{"compound": "baddeleyite (zirconium(IV) oxide)", "system": "defect pair of a magnesium atom occupying a zirconium lattice site and a carbon atom occupying an oxygen lattice site, charge 0, spin 1, on the O site with 3 Zr at a mean 2.09 Å, about C1 symmetry, nucleus: Zr with 6 O at 2.11 to 2.20 Å and 1 C at 2.36 Å, 2.36 Å from the atom with the most spin", "method": "PBEsol on HSE06 geometries", "remark": "the isotropic part is numerically unsure by about 3 MHz; the isotropic part lacks core polarization", "⁹¹Zr Fermi contact term A_iso [MHz]": -31.2}